| Formula | Case | Method | Remark | Result |
|---|---|---|---|---|
| non-crystalline In-Ga oxide of metal composition In:Ga = 1:1 | O atom (neighbours Ga at 1.89 Å (which has 5 O), Ga at 1.92 Å (4 O), In at 2.26 Å (6 O), In at 2.26 Å (5 O)), defect-free, quenched sample 4, 1 eV broadening, energy scale calibrated to ZnO's measured peak | r2SCAN with a full core hole | such values missed their lab check; a learned potential made the glass | O K-edge onset energy (σ = 0.25 Mb) 532.49 eV; centroid energy of the O K-edge absorption spectrum between 528 and 548 eV 538.56 eV; O K-edge XAS peak position (1st of 3 peaks) 533.5 eV; photon energy of O K-edge absorption peak 2 of 3 535.1 eV; photon energy at the 3rd of 3 O K-edge absorption maxima 537.3 eV |
| amorphous In-Ga oxide (In:Ga = 3:1) | O atom (neighbours Ga at 1.83 Å (which has 4 O), In at 2.12 Å (5 O), In at 2.14 Å (6 O); 3.62 Å from the defect) at an O vacancy (charge 0; the missing O was bonded to 2 In and 1 Ga; nearest metals Ga at 1.6 Å, In at 2.0 Å, In at 2.6 Å, In at 2.9 Å and In at 3.7 Å), 1 eV broadening, energy scale calibrated to ZnO's measured peak | r2SCAN with half a core hole | such values missed their lab check; a learned potential made the glass | O K-edge onset energy (σ = 0.25 Mb) 531.75 eV; centroid energy of the O K-edge absorption spectrum between 528 and 548 eV 538.58 eV; O K-edge XAS peak position (1st of 2 peaks) 534.3 eV; photon energy of O K-edge absorption peak 2 of 2 536.6 eV |
| a-InGaZnO4 | O atom (neighbours Zn at 2.02 Å (which has 3 O), Zn at 2.03 Å (4 O), In at 2.16 Å (6 O), In at 2.17 Å (6 O); 2.52 Å from the defect) at an O vacancy (charge 0; the missing O was bonded to 1 Ga and 2 Zn; nearest metals Ga at 1.5 Å, Zn at 1.5 Å, Zn at 2.2 Å, Ga at 3.2 Å and Ga at 3.6 Å), 1 eV broadening, energy scale calibrated to ZnO's measured peak | LAK with a full core hole on r2SCAN geometries | such values missed their lab check; a learned potential made the glass | O K-edge onset energy (σ = 0.25 Mb) 531.55 eV; centroid energy of the O K-edge absorption spectrum between 528 and 548 eV 538.54 eV; O K-edge XAS peak position (1st of 2 peaks) 533.1 eV; photon energy of O K-edge absorption peak 2 of 2 538.6 eV |
| a-InGaZnO (In:Ga:Zn = 1:3:6) | O atom (neighbours Zn at 1.94 Å (which has 4 O), Zn at 1.95 Å (5 O), Zn at 1.97 Å (4 O), In at 2.08 Å (6 O)), defect-free, quenched sample 2, 1 eV broadening, energy scale calibrated to ZnO's measured peak | r2SCAN with a full core hole | such values missed their lab check; a learned potential made the glass | O K-edge onset energy (σ = 0.25 Mb) 532.39 eV; centroid energy of the O K-edge absorption spectrum between 528 and 548 eV 538.70 eV; O K-edge XAS peak position (1st of 2 peaks) 535.8 eV; photon energy of O K-edge absorption peak 2 of 2 539.1 eV |
| non-crystalline In-Zn oxide of metal composition In:Zn = 1:1 | O atom (neighbours Zn at 1.95 Å (which has 4 O), Zn at 2.04 Å (4 O), In at 2.21 Å (5 O), In at 2.23 Å (6 O)), defect-free, quenched sample 3, 1 eV broadening, energy scale calibrated to ZnO's measured peak | LAK with a full core hole on r2SCAN geometries | such values missed their lab check; a learned potential made the glass | O K-edge onset energy (σ = 0.25 Mb) 531.81 eV; centroid energy of the O K-edge absorption spectrum between 528 and 548 eV 538.35 eV; O K-edge XAS peak position (1st of 4 peaks) 533.6 eV; photon energy of O K-edge absorption peak 2 of 4 536.1 eV; photon energy at the 3rd of 4 O K-edge absorption maxima 537.5 eV; energy position of peak 4 of 4 in the O K-edge X-ray absorption near-edge structure 546.5 eV |
| amorphous In-Ga-Zn oxide (In:Ga:Zn = 2:1:2) | O atom (neighbours Ga at 1.95 Å (which has 4 O), Zn at 2.09 Å (4 O), In at 2.13 Å (5 O), In at 2.28 Å (6 O); 2.47 Å from the defect) at an O vacancy (charge +2; the missing O was bonded to 3 In; nearest metals In at 2.2 Å, In at 2.9 Å, In at 3.0 Å, Zn at 3.1 Å and Ga at 3.6 Å), 1 eV broadening, energy scale calibrated to ZnO's measured peak | LAK with a full core hole on r2SCAN geometries | such values missed their lab check; a learned potential made the glass | O K-edge onset energy (σ = 0.25 Mb) 531.97 eV; centroid energy of the O K-edge absorption spectrum between 528 and 548 eV 538.19 eV; O K-edge XAS peak position (1st of 2 peaks) 534.7 eV; photon energy of O K-edge absorption peak 2 of 2 537.7 eV |
| a-InGaZnO (In:Ga:Zn = 4:1:1) | O atom (neighbours Zn at 2.05 Å (which has 6 O), In at 2.11 Å (5 O), In at 2.15 Å (5 O), In at 2.25 Å (6 O)), defect-free, quenched sample 1, 1 eV broadening, energy scale calibrated to ZnO's measured peak | r2SCAN with half a core hole | such values missed their lab check; a learned potential made the glass | O K-edge onset energy (σ = 0.25 Mb) 531.78 eV; centroid energy of the O K-edge absorption spectrum between 528 and 548 eV 538.57 eV; O K-edge XAS peak position (1st of 3 peaks) 534.0 eV; photon energy of O K-edge absorption peak 2 of 3 536.8 eV; photon energy at the 3rd of 3 O K-edge absorption maxima 538.6 eV |
| a-InGaZnO (In:Ga:Zn = 2:1:1) | O atom (of a hydroxyl; neighbours Zn at 2.01 Å (which has 4 O), In at 2.22 Å (6 O), In at 2.37 Å (7 O); H at 0.967 Å; 0.97 Å from the defect) at interstitial H (charge +1; as a hydroxyl; nearest metals Zn at 2.3 Å, In at 2.6 Å, In at 2.7 Å, In at 2.9 Å and In at 2.9 Å), 1 eV broadening, energy scale calibrated to ZnO's measured peak | LAK with a full core hole on r2SCAN geometries | such values missed their lab check; a learned potential made the glass | O K-edge onset energy (σ = 0.25 Mb) 533.15 eV; centroid energy of the O K-edge absorption spectrum between 528 and 548 eV 539.31 eV; O K-edge XAS peak position (1st of 4 peaks) 535.3 eV; photon energy of O K-edge absorption peak 2 of 4 540.0 eV; photon energy at the 3rd of 4 O K-edge absorption maxima 542.0 eV; energy position of peak 4 of 4 in the O K-edge X-ray absorption near-edge structure 546.3 eV |
| a-InGaZnO (In:Ga:Zn = 1:1:2) | O atom (neighbours Ga at 1.89 Å (which has 5 O), Zn at 1.97 Å (4 O), Zn at 2.08 Å (5 O), In at 2.18 Å (5 O)), defect-free, quenched sample 4, 1 eV broadening, energy scale calibrated to ZnO's measured peak | r2SCAN with a full core hole | such values missed their lab check; a learned potential made the glass | O K-edge onset energy (σ = 0.25 Mb) 532.01 eV; centroid energy of the O K-edge absorption spectrum between 528 and 548 eV 538.81 eV; O K-edge XAS peak position (1st of 4 peaks) 534.0 eV; photon energy of O K-edge absorption peak 2 of 4 535.5 eV; photon energy at the 3rd of 4 O K-edge absorption maxima 539.4 eV; energy position of peak 4 of 4 in the O K-edge X-ray absorption near-edge structure 541.7 eV |
| a-InGaZnO (In:Ga:Zn = 1:1:4) | O atom (neighbours Ga at 1.82 Å (which has 4 O), Ga at 1.87 Å (4 O), Zn at 2.02 Å (5 O)), defect-free, quenched sample 2, rearranged to a lower form, 1 eV broadening, energy scale calibrated to ZnO's measured peak | LAK with a full core hole on r2SCAN geometries | such values missed their lab check; a learned potential made the glass | O K-edge onset energy (σ = 0.25 Mb) 532.16 eV; centroid energy of the O K-edge absorption spectrum between 528 and 548 eV 538.81 eV; O K-edge XAS peak position (1st of 3 peaks) 535.0 eV; photon energy of O K-edge absorption peak 2 of 3 537.7 eV; photon energy at the 3rd of 3 O K-edge absorption maxima 544.0 eV |
| a-InGaZnO (In:Ga:Zn = 5:1:6) | O atom (neighbours Ga at 1.83 Å (which has 4 O), Zn at 1.96 Å (4 O), In at 2.04 Å (5 O)), defect-free, quenched sample 1, 1 eV broadening, energy scale calibrated to ZnO's measured peak | LAK with a full core hole on r2SCAN geometries | such values missed their lab check; a learned potential made the glass | O K-edge onset energy (σ = 0.25 Mb) 532.06 eV; centroid energy of the O K-edge absorption spectrum between 528 and 548 eV 538.56 eV; O K-edge XAS peak position (1st of 2 peaks) 533.6 eV; photon energy of O K-edge absorption peak 2 of 2 537.2 eV |
| amorphous In-Ga-Zn oxide (In:Ga:Zn = 1:3:2) | O atom (neighbours Ga at 1.86 Å (which has 4 O), Zn at 2.09 Å (4 O), In at 2.13 Å (5 O), In at 2.39 Å (6 O)), defect-free, quenched sample 2, 1 eV broadening, energy scale calibrated to ZnO's measured peak | LAK with a full core hole on r2SCAN geometries | such values missed their lab check; a learned potential made the glass | O K-edge onset energy (σ = 0.25 Mb) 532.18 eV; centroid energy of the O K-edge absorption spectrum between 528 and 548 eV 538.40 eV; O K-edge XAS peak position (1st of 2 peaks) 534.2 eV; photon energy of O K-edge absorption peak 2 of 2 536.1 eV |
| a-InGaZnO (In:Ga:Zn = 3:1:1) | O atom (neighbours In at 2.13 Å (which has 6 O), Ga at 2.13 Å (5 O), In at 2.16 Å (6 O), In at 2.17 Å (6 O)), defect-free, quenched sample 1, 1 eV broadening, energy scale calibrated to ZnO's measured peak | LAK with a full core hole on r2SCAN geometries | such values missed their lab check; a learned potential made the glass | O K-edge onset energy (σ = 0.25 Mb) 531.74 eV; centroid energy of the O K-edge absorption spectrum between 528 and 548 eV 538.35 eV; O K-edge XAS peak position (1st of 3 peaks) 533.8 eV; photon energy of O K-edge absorption peak 2 of 3 538.8 eV; photon energy at the 3rd of 3 O K-edge absorption maxima 540.6 eV |
| amorphous Ga2O3 | O atom (neighbours Ga at 1.85 Å (which has 4 O), Ga at 1.97 Å (5 O), Ga at 2.13 Å (6 O)), defect-free, quenched sample 3, 1 eV broadening, energy scale calibrated to ZnO's measured peak | r2SCAN with half a core hole | such values missed their lab check; a learned potential made the glass | O K-edge onset energy (σ = 0.25 Mb) 532.77 eV; centroid energy of the O K-edge absorption spectrum between 528 and 548 eV 538.93 eV; O K-edge XAS peak position (1st of 3 peaks) 534.7 eV; photon energy of O K-edge absorption peak 2 of 3 538.6 eV; photon energy at the 3rd of 3 O K-edge absorption maxima 540.9 eV |
| a-InGaZnO (In:Ga:Zn = 3:1:2) | O atom (of a hydroxyl; neighbours Zn at 2.02 Å (which has 4 O), In at 2.13 Å (5 O), In at 2.38 Å (5 O); H at 0.970 Å; 0.97 Å from the defect) at interstitial H (charge +1; as a hydroxyl; nearest metals Zn at 2.5 Å, In at 2.5 Å, Zn at 2.7 Å, In at 2.8 Å and Ga at 3.5 Å), 1 eV broadening, energy scale calibrated to ZnO's measured peak | LAK with a full core hole on r2SCAN geometries | such values missed their lab check; a learned potential made the glass; includes a lasting rearrangement of the glass | O K-edge onset energy (σ = 0.25 Mb) 533.76 eV; centroid energy of the O K-edge absorption spectrum between 528 and 548 eV 539.43 eV; O K-edge XAS peak position (1st of 3 peaks) 535.4 eV; photon energy of O K-edge absorption peak 2 of 3 540.0 eV; photon energy at the 3rd of 3 O K-edge absorption maxima 543.6 eV |
| a-In2O3 | O atom (neighbours In at 2.08 Å (which has 5 O), In at 2.14 Å (5 O), In at 2.23 Å (5 O), In at 2.26 Å (6 O)), defect-free, quenched sample 3, 1 eV broadening, energy scale calibrated to ZnO's measured peak | LAK with a full core hole on r2SCAN geometries | such values missed their lab check; a learned potential made the glass | O K-edge onset energy (σ = 0.25 Mb) 531.64 eV; centroid energy of the O K-edge absorption spectrum between 528 and 548 eV 538.27 eV; O K-edge XAS peak position (1st of 3 peaks) 533.2 eV; photon energy of O K-edge absorption peak 2 of 3 538.7 eV; photon energy at the 3rd of 3 O K-edge absorption maxima 546.6 eV |
| a-InGaZnO (In:Ga:Zn = 5:1:3) | O atom (neighbours Zn at 1.98 Å (which has 4 O), Zn at 1.98 Å (4 O), Zn at 2.00 Å (4 O), In at 2.16 Å (6 O)), defect-free, quenched sample 1, 1 eV broadening, energy scale calibrated to ZnO's measured peak | r2SCAN with a full core hole | such values missed their lab check; a learned potential made the glass | O K-edge onset energy (σ = 0.25 Mb) 531.89 eV; centroid energy of the O K-edge absorption spectrum between 528 and 548 eV 538.43 eV; O K-edge XAS peak position (1st of 2 peaks) 534.7 eV; photon energy of O K-edge absorption peak 2 of 2 537.1 eV |
| a-InGaZnO (In:Ga:Zn = 4:2:3) | O atom (of a hydroxyl; neighbours Zn at 2.03 Å (which has 4 O), Zn at 2.05 Å (5 O), In at 2.26 Å (5 O); H at 0.979 Å; 0.98 Å from the defect) at interstitial H (charge +1; as a hydroxyl; nearest metals Zn at 2.3 Å, Zn at 2.4 Å, Zn at 2.4 Å, In at 2.5 Å and Ga at 3.0 Å), 1 eV broadening, energy scale calibrated to ZnO's measured peak | LAK with a full core hole on r2SCAN geometries | such values missed their lab check; a learned potential made the glass | O K-edge onset energy (σ = 0.25 Mb) 533.71 eV; centroid energy of the O K-edge absorption spectrum between 528 and 548 eV 539.14 eV; O K-edge XAS peak position (1st of 2 peaks) 537.0 eV; photon energy of O K-edge absorption peak 2 of 2 543.6 eV |